tetragonal Cs2MgI2Cl2 (I4/mmm), uniaxially strained by -2.25% along [100], zero transverse strain; r2SCAN+D3(BJ)-ATM; static relative permittivity: 8.2
rhombohedral Au3TaSSe3 (R3m); DFT-PBEsol (remark: without LO-TO splitting); highest phonon wavenumber at q = 0 (without LO–TO splitting): 362 cm-1